orthorhombic Cu₂HgSnTe₂S₂ (Fmm2), at a temperature of 300 K by r²SCAN+rVV10 => phonon frequency below which 50% of the heat is carried for a grain size of 100 nm 41 cm^-1, phonon frequency below which 90% of the heat is carried for a grain size of 100 nm 97 cm^-1
β-MoB (Cmcm) by r²SCAN => plasma energy ħω_p along a 6.1 eV, plasma frequency along the b axis 6.8 eV, ω_p (E ∥ c) 7.7 eV
hexagonal CuRhO₂ (P6₃/mmc), conduction electrons by HSE06+SOC => S (900 K, doping 1e+18 cm⁻³) -734 μV/K, S (900 K, doping 1e+19 cm⁻³) -536 μV/K, S (900 K, doping 1e+20 cm⁻³) -340 μV/K, S (900 K, doping 1e+21 cm⁻³) -158 μV/K
K2PdSe2 (Immm), holes by r²SCAN+SOC (remark: The undoped crystal's own electrons and holes change the coefficient by 10 μV/K or more up to 10¹⁹ per cm³ at 900 K, and the second set's often at heavier doping and lower temperature too. Those values, of which some even have their sign reversed, hang on the gap, and on giving electrons and holes the same relaxation time. r2SCAN usually makes a gap too narrow. HSE06 gives these bands a gap of 1.62 eV) => highest power factor normalised by the relaxation time at 300 K 33 ×10¹⁰ W/(m K² s), highest power factor normalised by the relaxation time at 600 K 56 ×10¹⁰ W/(m K² s), highest power factor normalised by the relaxation time at 900 K 69 ×10¹⁰ W/(m K² s)